Task: estimate the GGA-PBEsol result for ordered Ga$_{0.25}$Al$_{0.75}$Sb (Pm).
Answer: polycrystalline transverse sound velocity 2.512 km s⁻¹ and Debye temperature Θ$_D$ from the average sound velocity 270.6 K